We ran HSE06 on r2SCAN geometries on Mg substituting for Ga at the Ga core of a 30° Shockley partial in cubic gallium antimonide (space group F4̄3m) (Burgers vector 1/6⟨112⟩, line along ⟨110⟩, glide plane (111), core structure: glide set, with its core atoms paired along the line, one defect per 17.3 Å of line) (remark: the same calculation in r2SCAN missed its lab check in Si; includes the potential of a charged line, which depends on the cell; an electronic state is unsure) and found that its defect–dislocation interaction energy at defect charge q = -1, with attraction counted as positive is 0.22 eV. We ran dielectric-dependent r2SCAN hybrid on r2SCAN geometries on N interstitial at the C-core 30° basal Shockley partial dislocation in hexagonal silicon carbide (space group P6₃mc) (4H polytype, Burgers vector 1/3⟨1-100⟩, line along ⟨11-20⟩, glide plane (0001), core structure: glide set, with its core atoms paired along the line, one defect per 12.3 Å of line) (remark: the same calculation in r2SCAN missed its lab check in Si; the core shifts or is rebuilt, so it depends on the defects' spacing) and found that its dislocation binding energy with the Fermi level at the middle of the band gap, positive if attractive, defect charge 0 in the bulk and +1 at the dislocation core is 3.27 eV.